When trigonal PtBiSbO6 [P312, no. 149] is calculated with hybrid DFT (HSE06), the calculated E_g (direct) is 3.30 eV.

We ran DFT (r2SCAN) on rhombohedral Al2Y2C3 [R-3m, no. 166] and found that its atomic volume is 13.9 Å³/atom.

When monoclinic MoFeLa2O6 [P2_1/c, no. 14] is calculated with r2SCAN+U, the E_form is -2.89 eV atom⁻¹.

When CoNi4Be8 [I4/mmm] is calculated with DFT (r2SCAN), the compression modulus is 179 GPa.

When SrHgTi2O6 [P42mc] is calculated with r2SCANh, the calculated E_g (direct) is 3.48 eV, the calculated E_gap with SO coupling is 3.31 eV, the ρ is 6.87 g cm⁻³ and the decomposition energy ΔE_d (compound minus competing phases) is 36 meV atom⁻¹.

We ran Boltzmann equation in r2SCAN on tetragonal BeCu2SiSe4 [I-42m, no. 121] and found that its relative coherence contribution to the lattice thermal conductivity at 300 K (BTE, r2SCAN) is 1.60 %, its κ_L,max/κ_L,min at 300 K (r2SCAN, BTE) is 1.26, its lattice thermal conductivity along the least conductive direction at 300 K (BTE, r2SCAN) is 6.84 W/m·K, its average relative linewidth ⟨Γ/ω⟩ at 300 K from the r2SCAN phonon Boltzmann equation is 1.47 % and its isotropic average of the lattice thermal conductivity tensor at 300 K (Boltzmann transport, r2SCAN meta-GGA) is 8.00 W/m·K.

When the (0001) surface of PtGa [P6/mmm] (another cut) is calculated with DFT (r2SCAN), the surface energy γ is 1.12 J/m2.

We ran r2SCAN+U on monoclinic V6Ti4TlCsO24 [P2_1, no. 4] and found that its ρ is 3.63 g cm⁻³ and its decomposition energy ΔE_d (compound minus competing phases) is -8 meV atom⁻¹.

We ran r2SCAN+rVV10 on orthorhombic Zn2NI [Pbca, no. 61] and found that its atomic volume is 19.5 Å³/atom.

We ran DFT (r2SCAN) on orthorhombic MgSi2B2O8 [Pnma, no. 62] (remark: without LO-TO splitting) and found that its highest Γ-point phonon frequency is 1280 cm^-1.

When tetragonal ZnAs2 [P4_12_12, no. 92] is calculated with r2SCAN+rVV10, the E_form is -0.20 eV atom⁻¹. Measurements on ZnAs2 (P21/c) find a formation enthalpy of -41.8 kJ/mol, or -0.144 eV/atom (single crystal, 298.15 K).

When tetragonal Be2Cu5Ni [P4/mmm, no. 123] is calculated with DFT (r2SCAN), the compression modulus is 166 GPa.

We ran DFT (r2SCAN) on tetragonal Nb2GeSi2As [P4mm, no. 99] and found that its ρ is 6.67 g cm⁻³, its decomposition energy ΔE_d (compound minus competing phases) is 10 meV atom⁻¹, its cohesive energy E_c is 5.34 eV atom⁻¹ and its DOS at E_F is 0.27 per eV per atom.

We ran hybrid DFT (HSE06) on monoclinic AlGaSe3 [Cm, no. 8] and found that its calculated band-gap energy is 2.00 eV.

We ran hybrid DFT (HSE06) on tetragonal AuBiLi2O4 [I4/mcm, no. 140] and found that its atomic volume is 11.3 Å³/atom.

We ran DFT (r2SCAN) on W6ReIr [Pm-3] and found that its calculated band-gap energy is 0.00 eV.